Simulation summary

Ru<sub>5</sub>Nb<sub>3</sub>B<sub>2</sub> in P4/mbm, neutral B vacancy (V<sub>B</sub>), cell size N<sub>atoms</sub> = 40 | optB88-vdW | electronic DOS in a window of about ±0.4 eV centered on the Fermi energy 0.376 states/eV per atom
Sn<sub>4</sub>CuAu<sub>2</sub>Co in P2/m, substitutional Pt on the Cu site (Pt<sub>Cu</sub>), 1/4 substitution | vdW-DF | electronic DOS in a window of about ±0.4 eV centered on the Fermi energy 0.504 states/eV per atom